e + TiCl(NH2) → NH2 + TiCl+ + 2e (dissociative ionization, gas phase); B2GP-PLYP-D3(BJ)//ωB97X-D3(BJ) (remark: not checked against measurements); thermochemical threshold at 0 K 11.01 eV
electron-impact fragmentation of ZrF3(OH) gas into the cation ZrF2(OH)⁺ and the atomic anion F⁻; CCSD(T)//ωB97X-D3(BJ) (remark: not checked against measurements); thermochemical threshold at 0 K 10.77 eV
the gas-phase dissociative ionization e⁻ + RuOCl3 → RuCl3⁺ + O + 2 e⁻; r²SCAN-D4//ωB97X-D3(BJ) (remark: not checked against measurements); thermochemical threshold at 0 K 13.76 eV
gas-phase dissociative electron attachment e⁻ + SiPhF3 → SiF3 + Ph⁻; ωB97M-V//ωB97X-D3(BJ) (remark: not checked against measurements); thermochemical threshold at 0 K 3.65 eV
the gas-phase dissociative ionization e⁻ + SiFClBrI → SiFBrI + Cl⁺ + 2 e⁻; B2GP-PLYP-D3(BJ)//ωB97X-D3(BJ) (remark: not checked against measurements); thermochemical threshold at 0 K 17.41 eV
gas-phase ion-pair formation e⁻ + MoCp2(OMe) → MoCp2⁺ + OCH3⁻ + e⁻; r²SCAN-D4//ωB97X-D3(BJ) (remark: not checked against measurements); thermochemical threshold at 0 K 7.12 eV
electron-impact dissociative attachment of HNO3 gas forming HONO and O⁻, parent molecule: nitric acid; ωB97M-V//ωB97X-D3(BJ) (remark: not checked against measurements); thermochemical threshold at 0 K 1.67 eV
the gas-phase dissociative ionization e⁻ + TaEt → Ta⁺ + C2H5 + 2 e⁻; ωB97M-V//ωB97X-D3(BJ) (remark: not checked against measurements; an atom's spin-orbit lowering may be too small); thermochemical threshold at 0 K 9.97 eV
the gas-phase dissociative ionization e⁻ + WSF → WF⁺ + S + 2 e⁻; PBE0-D3(BJ)//ωB97X-D3(BJ) (remark: not checked against measurements); thermochemical threshold at 0 K 13.69 eV
the gas-phase ion-pair formation e⁻ + SbFCl2 → SbFCl⁺ + Cl⁻ + e⁻; ωB97M-V//ωB97X-D3(BJ) (remark: not checked against measurements); thermochemical threshold at 0 K 8.35 eV
gas-phase EI fragmentation NiClBr + e⁻ → [NiBr]⁺ + Cl + 2e⁻; CCSD(T)//ωB97X-D3(BJ) (remark: not checked against measurements; a ground state's spin is unsure); thermochemical threshold at 0 K 12.83 eV
gas-phase dissociative ionization e⁻ + GeH(OMe) → GeH + OCH3⁺ (rearranged) + 2 e⁻; PBE0-D3(BJ)//ωB97X-D3(BJ) (remark: not checked against measurements); thermochemical threshold at 0 K 10.97 eV
the gas-phase dissociative electron attachment e⁻ + Ru(allyl)I(CO) → Ru(allyl)(CO) + I⁻; ωB97M-V//ωB97X-D3(BJ) (remark: not checked against measurements); thermochemical threshold at 0 K -0.22 eV
WCl5 + H⁺ + 2e⁻ channel in the electron ionization of gas-phase WHCl5; B2GP-PLYP-D3(BJ)//ωB97X-D3(BJ) (remark: not checked against measurements); thermochemical threshold at 0 K 14.90 eV
gas-phase dissociative ionization e⁻ + c-C6H12 → C6H11⁺ (SMILES [CH]1CCCCC1) + H + 2 e⁻, parent molecule: cyclohexane; B2GP-PLYP-D3(BJ)//ωB97X-D3(BJ) (remark: this method's mean absolute error is over its lab check's limit); thermochemical threshold at 0 K 11.11 eV
electron-impact fragmentation of CHClI2 gas into the cation CClI2⁺ and the atomic anion H⁻; ωB97M-V//ωB97X-D3(BJ) (remark: not checked against measurements); thermochemical threshold at 0 K 10.78 eV
free-electron attachment to gas-phase Rh(NH2) producing the atomic rhodium anion and neutral NH2; r²SCAN-D4//ωB97X-D3(BJ) (remark: not checked against measurements; an atom's spin-orbit lowering may be too small); thermochemical threshold at 0 K 1.56 eV
gas-phase dissociative ionization e⁻ + InMe2(NMe3) → InMe(NMe3)⁺ + CH3 + 2 e⁻; B2GP-PLYP-D3(BJ)//ωB97X-D3(BJ) (remark: not checked against measurements); thermochemical threshold at 0 K 7.54 eV
dissociative attachment process e + WO2F2 → F + WO2F⁻ in the gas phase; ωB97M-V//ωB97X-D3(BJ) (remark: not checked against measurements); thermochemical threshold at 0 K 3.42 eV
the gas-phase ion-pair formation e⁻ + PCl4 → PCl3⁺ + Cl⁻ + e⁻; B2GP-PLYP-D3(BJ)//ωB97X-D3(BJ) (remark: not checked against measurements); thermochemical threshold at 0 K 7.09 eV
gas-phase ion-pair formation e⁻ + MgCl(OMe) → MgCl⁻ + OCH3⁺ (rearranged) + e⁻; CCSD(T)//ωB97X-D3(BJ) (remark: not checked against measurements); thermochemical threshold at 0 K 9.71 eV
gas-phase ion-pair formation e⁻ + HfCl(OMe)2 → HfCl(OMe)⁺ + OCH3⁻ + e⁻; r²SCAN-D4//ωB97X-D3(BJ) (remark: not checked against measurements); thermochemical threshold at 0 K 10.37 eV
gas-phase dissociative electron attachment e⁻ + Se(SiMe3) → Se⁻ + SiMe3; ωB97M-V//ωB97X-D3(BJ) (remark: not checked against measurements); thermochemical threshold at 0 K 1.52 eV
gas-phase dissociative electron attachment e⁻ + Mg(allyl)2 → Mg(allyl)⁻ + allyl; B2GP-PLYP-D3(BJ)//ωB97X-D3(BJ) (remark: not checked against measurements); thermochemical threshold at 0 K 1.20 eV